Q: What does DFT-PBEsol give for Te substituting for Se in MnSe (space group R-3m) (1 in 14)?
A: The lattice constant a is 3.768 Å, the lattice constant c is 9.190 Å, the mean distance from the doped site to its 6 nearest neighbours is 2.804 Å and the change in volume per atom is 1.405 %.

Task: estimate the DFT-PBEsol result for In3Ga2As2Sb3 (space group Cm).
Answer: lattice constant a 14.55 Å, lattice constant b 4.351 Å and lattice constant c 10.72 Å

Q: What does DFT-PBEsol give for tetragonal MgCu (space group P4mm)?
A: The lattice constant a is 3.090 Å, the lattice constant c is 9.775 Å, the density is 4.688 g/cm³, the mean distance to the nearest neighbour is 2.622 Å and the shortest distance between two atoms is 2.482 Å.

Task: estimate the DFT-PBE result for substitutional Te on the S site (TeS) in a sheet of GaS (1 in 18).
Answer: lattice constant a 3.671 Å, height between the outermost atoms 5.117 Å, mean distance from the doped site to its 3 nearest neighbours 2.645 Å and change in area per atom 1.375 %

When CaZn2As2 (P-3m1) is measured, a = 4.162, c = 7.01 Å (CaAl2Si2 type, X-ray diffraction) and the density is 5.06 g/cm³ (CaAl2Si2 type, X-ray density, X-ray diffraction).
Q: What does DFT-PBE give for CaZn2As2 (space group P-3m1)?
A: The lattice constant a is 4.188 Å, the lattice constant c is 7.032 Å, the density is 4.986 g/cm³, the mean distance to the nearest neighbour is 2.637 Å and the shortest distance between two atoms is 2.541 Å.

Q: What does PBE+D3(BJ) give for substitutional Sn on the As site (SnAs) in trigonal RhAsI (space group P3m1) (1 in 9)?
A: The lattice constant a is 3.794 Å, the mean distance from the doped site to its 3 nearest neighbours is 2.612 Å and the change in volume per atom is 1.661 %.

Task: estimate the DFT-PBEsol result for monoclinic In$_{3}$AlN$_{3}$P (space group Pm).
Answer: lattice constant a 5.753 Å, lattice constant b 3.539 Å and lattice constant c 6.347 Å

Task: estimate the DFT-PBEsol result for triclinic Cd$_{8}$Zn$_{4}$Se$_{5}$S$_{3}$Te$_{4}$ (space group P1).
Answer: lattice constant a 8.098 Å, lattice constant b 8.501 Å and lattice constant c 10.99 Å